Simulation summary

RPBE ΔSCF on r2SCAN+rVV10 geometries predicts that a surface W atom (bonded to 10 W, and to 2 C and Co of the adsorbate; 0.1 Å below the adsorbate-free surface's top heavy atom) beside intact adsorbed CoCp(CO)2 on bare W(110) (coverage 0.88 per nm²) (remark: its lab check passed, but had no case like this; at best metastable, as a reacted form is lower) has an E_B(W 4f7/2) (E_F = 0, calibrated to one experimental line) of 30.95 eV and a W 4f7/2 binding energy shift relative to the substrate peak of -0.45 eV.